DFT results

Q: What does HSE06 give for carbon in place of silicon close to where SiO₂ meets the polar surfaces of the 4H polytype of SiC (1.4 Å into the 4H-SiC from interface 2, the C face, (000-1), of 4H-SiC against SiO2) (remark: one site in one model; one charge is only metastable; includes a wider rearrangement of the stack; this method missed its lab check)?
A: The transition level above valence band of 4H-SiC (0/-2) is 3.48 eV and the transition level above valence band of 4H-SiC (-1/-2) is 3.32 eV.